Calculated properties

formula, space group, case, theory, remark, transition level above valence band (+2/0) [eV], transition level below conduction band (+2/0) [eV]
Zn8Se7S, #216, "V_{Se} defect, site 4a at 0 0 0", HSE06, further charges may be stable, 1.44, 1.02